AuCu5 (C2/m) by PBEsol (remark: doubtful) -> b-axis lattice constant 7.831 Å
K2O5P2S (Imm2) by PBEsol (remark: doubtful) -> b-axis lattice constant 8.578 Å, c 8.765 Å, first-shell ⟨d⟩ at the K site 3.627 Å
ClLiO2 (Cmcm) by HSE06+D3 (remark: doubtful: two programs disagree under rVV10) -> b-axis lattice constant 7.160 Å
silicon ditelluride (SiTe2) (Ibam) by r2SCAN+D3(BJ) (remark: doubtful: two programs disagree under rev-vdW-DF2) -> b-axis lattice constant 9.545 Å
Au3Cu3Ga2 (Fmmm) by r2SCAN (remark: doubtful) -> b-axis lattice constant 7.977 Å, c 8.000 Å
zinc metavanadate (ZnV2O6) (C2), -0.75% equibiaxial strain in (100) by PBEsol -> b-axis lattice constant 3.579 Å, average distance from each atom to its closest neighbor 1.731 Å, minimum distance from O to its nearest neighbors 1.653 Å
CsRbS2 (Pmc21) by r2SCAN (remark: doubtful: two programs disagree under PBEsol) -> b-axis lattice constant 5.782 Å
chlorine azide (N3Cl) (Cmc21) by r2SCAN+D3(BJ) -> b-axis lattice constant 11.61 Å, ρ 1.896 g cm⁻³, average distance from each atom to its closest neighbor 1.315 Å
W2O2ClF5 (C2/m) by r2SCAN+rVV10 (remark: doubtful: two programs disagree under rVV10) -> b-axis lattice constant 8.334 Å
SSbZn (Pmn21) by r2SCAN (remark: doubtful: two programs disagree under PBEsol) -> b-axis lattice constant 7.469 Å
CdKLiS2 (P2/c) by r2SCAN (remark: doubtful: two programs disagree under PBEsol) -> b-axis lattice constant 5.651 Å, average distance from the Li site to its 2 nearest neighbors 2.228 Å
F3OW (Cmcm) by r2SCAN+rVV10 -> b-axis lattice constant 5.514 Å, c 5.498 Å, ρ 6.923 g cm⁻³, average distance from each atom to its closest neighbor 1.892 Å, minimum distance from W to its nearest neighbors 1.842 Å, maximum distance from W to its first-shell neighbors 2.057 Å
BiF6NO2 (Cmmm), pressure: 1.5 GPa by HSE06+D3 -> b-axis lattice constant 6.879 Å, c 5.706 Å, ρ 4.510 g cm⁻³, average distance from each atom to its closest neighbor 1.729 Å, minimum distance from Bi to its nearest neighbors 1.980 Å, maximum distance from Bi to its first-shell neighbors 1.997 Å
AuO2RbSe (C2/c) by r2SCAN (remark: doubtful: two programs disagree under PBEsol) -> b-axis lattice constant 12.31 Å, average distance from the O site to its 2 nearest neighbors 1.906 Å
GeSn3O4 (Amm2) by r2SCAN+rVV10 (remark: doubtful: two programs disagree under rVV10) -> b-axis lattice constant 7.236 Å
NOS2 (P-1) by r2SCAN+D3(BJ) -> b-axis lattice constant 7.754 Å, c 10.27 Å, ρ 2.123 g cm⁻³, average distance from each atom to its closest neighbor 1.535 Å, minimum distance from O to its nearest neighbors 1.466 Å, maximum distance from O to its first-shell neighbors 1.467 Å